DFT results

When the band of the O-H stretch of hydrogen-bonded OH bonded to two Al and Hf (the higher in wavenumber of 2 such; one mode per cell) at the reacting site after the step O-H* + Hf(OMe)4 → O-Hf(OMe)3* + MeOH on hydroxylated α-Al2O3(0001), with 15.3 bridging OH per nm² (1.4 nm² cell) is calculated with rev-vdW-DF2 (remark: such values missed their lab check in r2SCAN+rVV10; the product may have lower forms), the harmonic wavenumber is 3583 cm-1. We ran HSE06 on Ga at the Al position next to C at the N position (GaAl–CN) in 2H-aluminum nitride (charge +1, spin 1, about C1 symmetry, nucleus: Al with 3 N at 1.85 Å and 1 C at 2.15 Å, 2.15 Å from the atom with the most spin) and found that its quadrupole coupling eQVzz/h of ²⁷Al is 18.3 MHz, its field-gradient asymmetry η is 0.03, its net spin on the atom (in its Voronoi cell) is 0.072 electrons, its net s spin on the atom (in its PAW sphere) is -0.002 electrons, its net p spin on the atom (in its PAW sphere) is 0.027 electrons and its net d spin on the atom (in its PAW sphere) is 0.018 electrons. When a Sc substitutional (ScC) in cubic diamond (carbon) (charge 0, spin 1/2, about Cs symmetry, nucleus: C with 4 C at 1.51 to 1.55 Å, 2.2 Å from the atom with the most spin, mean of 2 alike) is calculated with PBEsol on HSE06 geometries, the isotropic ¹³C hyperfine coupling a is 9.82 MHz, the axial ¹³C hyperfine coupling b (A∥ = a + 2b) is 2.06 MHz and the net spin on the atom (in its Voronoi cell) is 0.015 electrons. When interstitial O near the interface of amorphous Al2O3 on amorphous SiO2 (2.0 Å into the amorphous Al2O3 from interface 1, bonded to 3 Al at charge +2, bonded to 4 Al at charge -2) is calculated with HISS (remark: one site in one model; a metastable level in HSE06; includes a wider rearrangement of the stack; the defect moves or rebonds away from this site; not converged with the cell's size; the same calculation in HSE06 missed its lab check), the transition level above valence band of amorphous Al2O3 (+1/0) is 1.79 eV and the transition level above valence band of amorphous Al2O3 (0/-1) is 2.49 eV. We ran PBEsol on Ta at the W position next to N at the S position (TaW–NS) in 2H-tungsten disulfide (P63/mmc) (2H polytype, at the measured lattice, charge 0, Cs symmetry, local vibrational mode: the 3rd highest of 4) and found that its harmonic wavenumber is 585 cm-1. We ran r²SCAN on Zr at the La position next to Hf at the La position (ZrLa–HfLa) in hexagonal lanthanum oxide (ground-state configuration in each charge state) (remark: not checked against measurements) and found that its lowest principal value of the elastic dipole (positive if it expands the crystal) (charge +2, Fermi level at the valence band top) is -19.8 eV, its middle principal value of the elastic dipole (positive if it expands the crystal) (charge +2, Fermi level at the valence band top) is -13.4 eV and its highest principal value of the elastic dipole (positive if it expands the crystal) (charge +2, Fermi level at the valence band top) is -0.7 eV. When the reactant complex of the gas-phase ligand exchange SiH2(CH3)(N(CH3)2) + BH3 → SiH3N(CH3)2 + BH2CH3 (singlet) is calculated with PW6B95-D3(BJ)//ωB97X-D3(BJ) (remark: not checked against measurements), the enthalpy at 298 K relative to the separated reactants is -136.8 kJ/mol. We ran RPBE//rev-vdW-DF2 on the reaction AlH3(N(CH3)3)* → AlH2(N(CH3)3)* + H* on Al/Ni-terminated NiAl(110) precovered with 1.2 iPr-dad per nm² (1.64 nm² cell, iPr-dad: 1,4-diisopropyl-1,4-diazabutadiene) and found that its activation barrier from the adsorbed reactant is 0.10 eV and its energy of the transition state relative to the gas-phase reactant is -0.03 eV. We ran RPBE on Bi diffusion along the coincidence interface of Cu(111) with N-terminated TiN(111) (matched at 4:3 surface cells, rotated by 30°, TiN strained by -2.4% and -2.4%) (remark: the same calculation in r2SCAN missed its lab check; an idealized interface) and found that its energy of the substitutional Bi above the most stable state of Bi there is 0.37 eV and its energy of the pair of substitutional Bi and a vacancy on Cu sites above the most stable state of Bi there is 0.00 eV. We ran one-shot HSE06 on r2SCAN+rVV10 orbitals and geometries on an unsupported (011) nanosheet comprising 10 cationic layers of orthorhombic Pca21-ZrO2 (polar axis along c, clean surfaces) (remark: not checked against measurements; it may have no barrier to the lower form; only metastable; the k-mesh can miss a band edge) and found that its electron affinity (from the bulk band edge, polarization's positive face) is 0.58 eV and its electron affinity (from the bulk band edge, polarization's negative face) is 2.51 eV. When Hf0.5Zr0.5O2 (polar orthorhombic Pca2₁) doped with Ca on 6.25% of the cation sublattice and charge-balanced by vacancies on 3.12% of O sites (coherent with the (111) plane of the polar phase at 0% biaxial strain, in its own most stable orientation, one SQS supercell (Hf15Zr15Ca2O62)) is calculated with r2SCAN+rVV10, the effective coordination number of O is 3.4 and the mean bond length of O is 2.136 Å. When BH3 adsorbed on the Ir(211) surface with 1.6 preadsorbed acetylacetonate ligands per nm² (1.82 nm² cell, acac: acetylacetonate) is calculated with RPBE//rev-vdW-DF2 (remark: the same calculation in rev-vdW-DF2 missed its lab check on clean surfaces; a bond is so stretched that an adsorbate may be little more than its pieces; an adsorbed state may be short-lived; the layer has a lower arrangement that the search missed; the search may have missed a lower arrangement of the layer), the adsorption energy (negative if bound) is -1.47 eV. When the aqueous-phase oxidation of GeH(OH)2-SiH3 (a cluster representing SiGe) at the Ge-Si bond by the ClO⁻ ion (microsolvated by 3 additional H2O, c(etchant) = 1 mol/L, oxidation in multiple steps) is calculated with ωB97M-V/SMD//B3LYP-D4 (remark: this method missed its lab check), the Gibbs energy of the reactant complex relative to the separated reactants (25 °C) is 21.5 kJ/mol, the Gibbs energy of the first transition state relative to the separated reactants (Si-O forms, 25 °C) is 36.1 kJ/mol, the Gibbs energy of the intermediate relative to the separated reactants (with the bond whole, 25 °C) is 19.0 kJ/mol, the Gibbs energy of the second transition state relative to the separated reactants (Ge-O forms, Ge-Si breaks and O-Cl breaks, 25 °C) is 50.5 kJ/mol and the Gibbs energy of the product complex relative to the separated reactants (25 °C) is -421.5 kJ/mol. We ran PBEsol on r2SCAN geometries on In diffusion via vacancies in titanium diboride (P6/mmm) (substituting for Ti, as a complex with a vacant Ti site) (remark: not checked against measurements; activation energies built on it missed their lab check) and found that its migration barrier (within the (001) plane) is 5.79 eV, its upper bound on the migration barrier (in all three dimensions) is 8.86 eV and its top of the highest hop in which the guest moves (above the lowest guest-vacancy pair) is 1.29 eV. We ran r²SCAN on F trapped at a vacancy of Si in CoSi2 (Fm-3m) (F next to 1 Si and 2 Co) (remark: rough, from a coarse k-mesh) and found that its relaxation volume is 3.4 Å³. When a Be substitutional (BeZr) in zirconium (P63/mmc) is calculated with PBEsol on r2SCAN geometries (remark: not checked against measurements), the solution energy (against bulk Be) is 0.69 eV. We ran r2SCAN+rVV10//rev-vdW-DF2 on the elementary step CO_ads → C_ads + O_ads at the Al-terminated Ni2Al3(10-11) surface (remark: not checked against measurements) and found that its reaction energy (each species adsorbed separately) is -2.65 eV. We ran harmonic transition-state theory on optB88-vdW//rev-vdW-DF2 on SiH3N(CH3)2* → N(CH3)2* + SiH3* on the Sc/Si-terminated ScSi(010) surface (lattice parameters c < a < b) (remark: the same calculation in rev-vdW-DF2 missed its lab check on barriers; the saddle has no imaginary mode on a rigid slab) and found that its log10 of the forward rate constant in s⁻¹ (200 °C) is 11.9, its log10 of the forward rate constant in s⁻¹ (300 °C) is 12.4, its log10 of the forward rate constant in s⁻¹ (400 °C) is 12.7, its log10 of the backward rate constant in s⁻¹ (300 °C, per site at unit coverages) is 7.7 and its log10 of the reaction probability per collision from the gas (300 °C) is 0.0. We ran r2SCAN molecular dynamics on one impact of a neutral 25 eV Ar atom on low-quartz SiO2(0001) with 5.6 HCl per nm² in addition to 9.7 geminal silanols per nm² (incident along the surface normal, aim point 0.1 Å from the topmost Si, trajectory 1.22 Å from Cl (0.6 Å above the top) and 0.10 Å from Si (1.1 Å below the top), T = 0 K, depth measured down from the topmost host atom (negative above)) (remark: the total energy wasn't well conserved; one trajectory, not a mean) and found that its kinetic energy of the projectile (at 1.2 fs) is 25.01 eV, its kinetic energy of the projectile (at 7.1 fs) is 24.90 eV, its kinetic energy of the projectile (at 13 fs) is 24.05 eV, its kinetic energy of the projectile (at 19 fs) is 20.16 eV, its kinetic energy of the projectile (at 24.1 fs) is 14.71 eV and its kinetic energy of the projectile (at 26.9 fs) is 12.78 eV. When an O atom (bonded to 1 In, 2 Ga and 1 Zn; 3.01 Å from the defect) at an O vacancy holding one H (charge +1; as H on metal; the missing O was bonded to 1 In and 2 Ga; nearest metals Ga at 1.9 Å, In at 2.1 Å, Ga at 2.4 Å, Zn at 2.8 Å and In at 3.6 Å) in amorphous In-Ga-Zn-O (In:Ga:Zn = 1:2:1) is calculated with LAK on r2SCAN geometries (remark: such values missed their lab check; a learned potential made the glass), the quadrupole coupling C_Q of ¹⁷O is -1.94 MHz. When a Zn atom (bonded to 4 O at 1.87 to 2.03 Å) in amorphous In-Ga-Zn-O (In:Ga:Zn = 3:2:1) (undefected host, quenched structure no. 5) is calculated with LAK on r2SCAN geometries (remark: such values missed their lab check; a learned potential made the glass), the quadrupole coupling C_Q of ⁶⁷Zn is 22.3 MHz. We ran LAK with a full core hole on r2SCAN geometries on an O atom (neighbours Ga at 1.82 Å (which has 4 O), Ga at 1.91 Å (4 O), Ga at 1.92 Å (4 O); 1.72 Å from the defect) at an O vacancy (charge +2; the missing O was bonded to 2 Ga and 1 Zn; nearest metals Ga at 1.8 Å, Zn at 2.3 Å, Ga at 2.4 Å, Ga at 3.1 Å and Ga at 3.1 Å) in amorphous Ga-Zn oxide (Ga:Zn = 2:1) (1 eV broadening, energy scale calibrated to ZnO's measured peak) (remark: such values missed their lab check; a learned potential made the glass) and found that its onset of the O K-edge absorption (where the cross-section reaches 0.25 Mb) is 532.76 eV, its centroid of the O K-edge absorption (over 528 to 548 eV) is 538.74 eV, its peak energy of the O K-edge absorption (1st of 2 peaks) is 534.1 eV and its peak energy of the O K-edge absorption (2nd of 2 peaks) is 538.1 eV. When an isolated Mo adatom on Cu(100) with 25% W in the top layer is calculated with r2SCAN+rVV10 (remark: not checked against measurements; the adatom is metastable, as it's lower once it enters or rearranges the surface; it may sink or react before it hops; the adatom is partly embedded, or the surface buckles under it; probably depends on the cell's size; the added element's arrangement is assumed), the hopping diffusion barrier in the easiest direction is 0.775 eV. When the reaction Ru(EtCp)(dmpd)* + O* → Ru(CH3C(CH)CHC(CH2)CH3)(EtCp)* + OH* on Ru(10-15) precovered with 5.9 O per nm² (1.69 nm² cell, dmpd: 2,4-dimethylpentadienyl) is calculated with harmonic transition-state theory on r2SCAN+rVV10//rev-vdW-DF2 (remark: the same calculation in rev-vdW-DF2 missed its lab check on clean surfaces' barriers; the layer rearranges into a higher form than its reference, and a lower one may exist; the barrier may be far too high, as the path may not begin at the reactant's lowest pose; the search may have missed a lower arrangement of the layer; may be too fast, as any rise to the separated fragments isn't counted), the log10 of the forward rate constant in s⁻¹ (200 °C, per site at unit coverages) is -4.7, the log10 of the forward rate constant in s⁻¹ (300 °C, per site at unit coverages) is -1.6 and the log10 of the forward rate constant in s⁻¹ (400 °C, per site at unit coverages) is 0.5.